Simulation summary

SrCuO2 [Cmcm], (010) plane strained biaxially by -1% by r2SCAN meta-GGA -> V/N 14.1 Å^3/atom
Sr2YLuAg2Se6 [Cm] by HSE06 hybrid DFT -> calculated smallest direct gap 1.562 eV